First-principles data

Sr in 10 nm of Ga20In16N36 by drift-diffusion with HSE06 capture coefficients and radiative matrix elements, and fixed Auger coefficients → internal quantum efficiency at 1000 A/cm² 43.9 %